DFT results

When an In atom (bonded to 5 O; 2.79 Å from the defect) at interstitial H (charge -1; as a hydroxyl; nearest metals In at 2.7 Å, In at 2.8 Å, Ga at 3.2 Å, In at 3.5 Å and Zn at 3.5 Å) in amorphous InGaZnO4 (cooled at 270 K/ps) is calculated with r²SCAN (remark: such values missed their lab check, which had only other elements; a learned potential made the glass; it may ionize in a larger cell; metals trap two of the electrons, and in HSE06 such forms are almost never as stable as charge +1), the ¹¹⁵In quadrupolar coupling constant C_Q is -174 MHz and the asymmetry ηQ of the quadrupole coupling tensor is 0.24.